Calculated properties

r2SCAN+rVV10 and r2SCAN predicts that W2MoSe6 (space group P-6m2) has a Fröhlich coupling constant α for holes of 0.024, a polaron binding energy E_p (holes) of 0.83 meV, a polaron mass for holes of 0.94 m_e and a ⟨ħω_LO⟩ of 34 meV. HSE06+SOC gives conduction-band electrons in Cs4Mg3H10 (space group Cmce) a thermopower at 600 K for a doping level of 1e+18 cm⁻³ of -588 uV/K, a thermopower at 600 K for a doping level of 1e+19 cm⁻³ of -391 uV/K, a thermopower at 600 K for a doping level of 1e+20 cm⁻³ of -208 uV/K and a thermopower at 600 K for a doping level of 1e+21 cm⁻³ of -74 uV/K.